DFT results

| formula | space group | system | method | remark | result |
|---|---|---|---|---|---|
| cubic YbSn3 | Pm-3m | (111) surface plane, 5.3 Å film | PBEsol | doubtful | density of electronic states g(E) within roughly 0.2 eV on either side of the Fermi level 0.573 states/eV per atom |
| TaMoSe4 | Pm | sheet, 1 layer | HSE06+D3(BJ) | - | density of electronic states g(E) within roughly 0.2 eV on either side of the Fermi level 0.356 states/eV per atom |
| PtPd4Cu4 | I4/mmm | (001) surface, 3.7 Å film | r2SCAN | - | density of electronic states g(E) within roughly 0.2 eV on either side of the Fermi level 0.962 states/eV per atom |
| AgGa2Al3 | C2/m | (010) surface, 4.3 Å film | HSE06 | doubtful | density of electronic states g(E) within roughly 0.2 eV on either side of the Fermi level 0.317 states/eV per atom |
| Ta2NbAsP2 | Amm2 | (110) surface, 9.5 Å film | vdW-DF2 | - | density of electronic states g(E) within roughly 0.2 eV on either side of the Fermi level 0.500 states/eV per atom |
| RuCoCu | - | slab model of the (10-10) surface, about 9 Å thick, with Pd for the outermost Cu | HSE06 | - | density of electronic states g(E) within roughly 0.2 eV on either side of the Fermi level 0.378 states/eV per atom; degree of spin polarisation around E_F -18.20 %; largest atomic spin magnetic moment 2.309 Bohr magnetons |
| Rh4Co5 | I4/mmm | - | HSE06 | - | density of electronic states g(E) within roughly 0.2 eV on either side of the Fermi level 0.479 states/eV per atom; degree of spin polarisation around E_F -56.54 %; largest atomic spin magnetic moment 2.206 Bohr magnetons |
| Ti2Al | - | slab model of the (010) surface, about 9 Å thick, with Cd for the outermost Al | PBEsol | - | density of electronic states g(E) within roughly 0.2 eV on either side of the Fermi level 1.193 states/eV per atom; degree of spin polarisation around E_F 1.30 %; largest atomic spin magnetic moment 0.252 Bohr magnetons |